Simulation summary

Within hybrid DFT (HSE06), Lu on Hf's site next to Sn on Hf's site in monoclinic HfO2 in P21/c (in its lowest form at each charge) (remark: the supercell may bias an open shell's anisotropy; not checked against measurements) is found to have a strain derivative of the formation energy in charge state 0 under tensile biaxial strain in the (001) plane of -62 meV/% and a strain coefficient of the formation energy for uniaxial stress along [100], tension positive, charge state q = 0 of -16 meV/%.